Calculated properties

## SnGeSe2S2 in P2/m
PBE+D3(BJ) results
remark: doubtful: the gap is so narrow that the bands may be inverted
effective mass of electrons: 0.41 mₑ

## cubic CdF2
r2SCAN meta-GGA results
effective mass of electrons: 0.41 mₑ
measured: electron mass = 0.4 m_e

## Sn2TiS6 in C2/m
GLLB-SC results
effective mass of electrons: 0.94 mₑ

## ZnMgTe2 in P-4m2
GLLB-SC results
effective mass of electrons: 0.16 mₑ

## InTe in R3m, 2D sheet, 2 ML
DFT-LDA results
effective mass of electrons: 0.11 mₑ

## GaSe in P-6m2, sheet, 2 layers
PBE+D3 results
effective mass of electrons: 0.14 mₑ

## ZrHf2S6 in R-3
DFT-LDA results
effective mass of electrons: 0.49 mₑ

## 1T-HfS2 in P-3m1, 2D sheet, 1-layer-thick film
PBE+D3(BJ) results
effective mass of electrons: 0.41 mₑ

## WSSe in R3m, 2D sheet, 1-layer-thick film
DFT (PBEsol) results
remark: doubtful
effective mass of electrons: 0.66 mₑ

## Zr2Rb2KCsF12 in P3m1
vdW-DF results
effective mass of electrons: 5.96 mₑ

## MgZnCd2O4 in Amm2
SCAN results
effective mass of electrons: 0.19 mₑ

## Sc2AlGaN4 in Cm
DFT-LDA results
effective mass of electrons: 0.38 mₑ

## Ag4SO in P-43m
PBE+U results
effective mass of electrons: 0.38 mₑ

## Ga2SeS in R3m, 2D sheet, 1-layer-thick film
DFT (PBE) results
effective mass of electrons: 0.20 mₑ

## SnHfGe2O8 in P2/m
DFT-LDA results
effective mass of electrons: 0.25 mₑ

## GeBiSbTe4 in R3m
rVV10 results
remark: doubtful
effective mass of electrons: 0.13 mₑ

## Sn2ZrHfO8 in Pmm2
r2SCAN meta-GGA results
effective mass of electrons: 0.82 mₑ

## Li7NaF8 in Fm-3m
PBE+D3(BJ) results
effective mass of electrons: 0.81 mₑ

## PbSbAsO6 in P312
DFT (PBEsol) results
effective mass of electrons: 0.36 mₑ

## 3R-MoS2 in R3m, sheet, 2 layers
non-SCC DFTB+LJ (tight binding) results
effective mass of electrons: 0.57 mₑ

## TiHfSrBaO6 in F-43m
DFT (PBE) results
effective mass of electrons: 0.67 mₑ

## Cd3Zn3Mg2O8 in Pm
WC results
effective mass of electrons: 0.14 mₑ

## Zn3Cd2Mg3S8 in Cmm2
r2SCAN meta-GGA results
effective mass of electrons: 0.22 mₑ

## ZrHf3La4O14 in R-3m
r2SCAN meta-GGA results
effective mass of electrons: 2.63 mₑ

## NaLi3Ga4S8 in P-4
DFT-LDA results
effective mass of electrons: 0.31 mₑ

## TaYCl8 in P2
PBE+D3(BJ) results
remark: doubtful
effective mass of electrons: 2.58 mₑ

## MoSeTe in P-3m1
PBE+D3(BJ) results
effective mass of electrons: 0.54 mₑ

## MoO3-II in P21/m, 2D sheet, 3 ML
rVV10 results
effective mass of electrons: 0.67 mₑ

## GaAl2In3N6 in P31m
DFT (PBE) results
effective mass of electrons: 0.11 mₑ

## InOBr in Pmmn
r2SCAN+rVV10 results
effective mass of electrons: 0.28 mₑ

## SnGeSeTe in Pmc21
DFT (PBEsol) results
remark: doubtful
effective mass of electrons: 0.16 mₑ

## HgZn3Te3Se in Cm
r2SCAN meta-GGA results
effective mass of electrons: 0.08 mₑ